Calculated properties

optB88-vdW//r2SCAN+rVV10 run on amorphous SiO2 with 4.1 OH per nm², bis(cyclopentadienyl)dimethylhafnium adsorbed on a full inhibitor layer of bis(dimethylamino)dimethylsilane (bound by SiMe2(NMe2)2 + H* → SiC4H12N* + C2H7N; 2.1 per nm²), 1.45 nm² cell (remark: not checked against measurements; one patch of a glass that a learned potential made; the slab has a lower form) finished: adsorption energy of the intact molecule, negative when bound = -1.15 eV